DFT results

| crystal | system | method | remark | result |
|---|---|---|---|---|
| perovskite BaTiO$_{3}$:(Bi,K) with 1 Bi and 1 K on the Ba sublattice, 8 formula units | lowest-energy configuration found, relaxed to zero stress, space group Cm | r2SCAN+rVV10 | not checked against measurements; functionals give different space groups | average Ba bond length 2.816 angstrom; shortest Ba bond length 2.724 angstrom; ECN of Ba 11.5; maximum deviation of barium from its ideal crystallographic position 0.24 angstrom; average K bond length 2.856 angstrom; shortest K bond length 2.829 angstrom |
| perovskite cell of 8 BaTiO$_{3}$ units with co-substitution of 4 Ba by Ca and 4 Ti by Hf | SQS, no configurational averaging, zero stress, space group: P1 | r2SCAN+rVV10 | not checked against measurements | average Ba bond length 2.810 angstrom; shortest Ba bond length 2.622 angstrom; ECN of Ba 10.5; maximum deviation of barium from its ideal crystallographic position 0.15 angstrom; average Ca bond length 2.540 angstrom; shortest Ca bond length 2.360 angstrom |